{"compound": "NaCuZrS3", "space_group": "Cmcm", "system": "Ag substituting for Cu, 1 in 6", "method": "r²SCAN+rVV10", "remark": "doubtful: it includes the strain energy of another functional's geometry", "substitutional energy [eV]": 1.0}
{"compound": "Sc3BiS6", "space_group": "P21/m", "method": "GGA-PBEsol", "atomic volume [Å³ per atom]": 20}
{"compound": "Fe₃Ge", "space_group": "Fm3̄m, cubic", "method": "GGA-PBEsol", "E_f [eV atom⁻¹]": -0.2}
{"compound": "LaRh₆Sn₄", "space_group": "P6̄m2, hexagonal", "method": "r²SCAN", "near-Fermi-level density of states (DOS, window half-width ≈ 0.4 eV) [states/eV per atom]": 0.459}
{"compound": "Fe₂NiGa", "space_group": "F4̄3m, cubic", "method": "OFR2", "near-Fermi-level density of states (DOS, window half-width ≈ 0.4 eV) [states/eV per atom]": 0.541, "near-EF spin polarization [%]": -14.11, "largest atomic spin magnetic moment [μ_B]": 2.647}
{"compound": "Hf₃Zr₂CN₄", "space_group": "C2/m, monoclinic", "system": "substitutional W on the Zr site, 1 in every 6 substituted", "method": "HSE", "substitutional energy [eV]": 3.1}
{"compound": "La4SnAsS2", "space_group": "P2/m", "system": "neutral La vacancy (next to 1 As, 3 S and 2 Sn), 32-atom cell, from the pure elements", "method": "HSE", "remark": "doubtful: it includes the strain energy of another functional's geometry", "formation energy E_f [eV]": 4.1}
{"compound": "Sr₂ScTiO₆", "space_group": "Fm3̄m, cubic", "method": "vdW-DF-cx", "E_f [eV atom⁻¹]": -3.4}
{"compound": "LaCu4In", "space_group": "F-43m", "method": "r²SCAN", "unit cell dimension a [angstrom]": 7.362}
{"compound": "SrAg2Te2", "space_group": "C2/c", "system": "(010) surface, 8.8 Å film", "method": "r²SCAN", "surface energy [J/m^2]": 0.5}
{"compound": "Sc₄Ru₃Pd", "space_group": "P4/mmm, tetragonal", "system": "neutral Ru vacancy (site 3 of 3), supercell of 32 atoms", "method": "r²SCAN", "near-Fermi-level density of states (DOS, window half-width ≈ 0.4 eV) [states/eV per atom]": 0.487}
{"compound": "MgZrAg", "system": "(110) film, about 12 Å thick (on the ordered crystal's own axes), with Zn for the outermost Ag", "method": "GGA-PBEsol", "near-Fermi-level density of states (DOS, window half-width ≈ 0.2 eV) [states/eV per atom]": 0.749}
{"compound": "BaCo₂Ga₉", "space_group": "P6/mmm, hexagonal", "system": "neutral interstitial H, supercell of 24 atoms", "method": "HSE", "near-Fermi-level density of states (DOS, window half-width ≈ 0.4 eV) [states/eV per atom]": 0.124}
{"compound": "orthorhombic CsO₄I", "space_group": "Pnma, orthorhombic", "system": "(001) slab, film thickness 14.4 Å", "method": "PET-OMat-S (machine-learned potential)", "surface energy [J/m^2]": 0.1}
{"compound": "ScPdSi", "space_group": "P-6m2", "method": "r²SCAN+SOC", "atomic volume [Å³ per atom]": 17}
{"compound": "LaMn₃Ge₂", "space_group": "P6₃/mmc, hexagonal", "method": "GGA-PBEsol", "near-Fermi-level density of states (DOS, window half-width ≈ 0.4 eV) [states/eV per atom]": 0.970, "near-EF spin polarization [%]": 8.68, "Voigt–Reuss–Hill shear modulus [GPa]": 49.34, "VRH-averaged elastic modulus E [GPa]": 130.1, "elastic modulus C11 [GPa]": 192.5, "elastic modulus C12 [GPa]": 133.2}
{"compound": "Ta₆Al₇", "space_group": "R3̄m, rhombohedral", "method": "GGA-PBEsol", "bulk modulus K [GPa]": 168}
{"compound": "ZrTiPdIn", "space_group": "P4mm", "system": "(110) surface, 8.5 Å film", "method": "MGGAC", "calculated band gap [eV]": 0.0}
{"compound": "ZrMnIrSi", "space_group": "F-43m", "method": "HSE", "mh* (harmonic average over directions) [mₑ]": 0.344}
{"compound": "CrMn3Te8", "space_group": "R-3m", "system": "sheet, 2 layers", "method": "HSE", "work function [eV]": 5.2}
{"compound": "LaPd₂GaGe", "space_group": "P4/nmm, tetragonal", "system": "(100) slab, film thickness 8.6 Å", "method": "GGA-PBEsol", "calculated band gap [eV]": 0.0}
{"compound": "Ca₅Ir₃O₁₂", "space_group": "P6̄2m, hexagonal", "system": "substitutional P on the O site (5-fold site), 1 in every 24 substituted", "method": "BEEF-vdW", "remark": "doubtful: the average over energy may be far from the value at the Fermi level itself, and can even change the other way", "near-Fermi-level density of states (DOS, window half-width ≈ 0.4 eV) [states/eV per atom]": 0.533}
{"compound": "TiTa2Nb2", "space_group": "C2/m", "system": "(100) surface, 13.4 Å film", "method": "PET-OMat-S (machine-learned potential)", "surface energy [J/m^2]": 2.5}
{"compound": "NaSr₂RuO₆", "space_group": "P2₁/c, monoclinic", "system": "neutral Ru-on-Na antisite defect, pure-element reservoirs, 40-atom supercell", "method": "r²SCAN", "formation energy E_f [eV]": -1.9}